When the point defect Ni_i in baddeleyite-type HfO2 (defect charge +1, electron spin 1/2, point symmetry close to C_i) is calculated with hybrid DFT (HSE06), the net spin on all the Hf atoms is -0.03 electrons, the net spin on all the Ni atoms is 0.90 electrons and the net spin on all the O atoms is 0.12 electrons. When the point defect La_Zr in ordered Hf0.5Zr0.5O2 (space group Pc, #7) (polar orthorhombic phase, Hf and Zr in alternate (001) planes, charge +1, spin 1, about C1 symmetry) is calculated with DD-PBE0 on HSE06 geometries (remark: a lower, rearranged state exists; the defect's images may have set the spin's place), the net spin on all the Hf atoms is -0.02 electrons, the net spin on all the La atoms is 0.04 electrons, the net spin on all the O atoms is 2.02 electrons and the net spin on all the Zr atoms is -0.05 electrons.